According to RPBE//rev-vdW-DF2, MoCl5* → MoCl4* + Cl* on Mo(110) already carrying 10.7 × 10¹⁴ Si adatoms/cm² (A = 1.12 nm²) (remark: no saddle, as the path falls straight to the products) has a barrier along the proposed path, relative to the gas-phase reactant of -0.91 eV.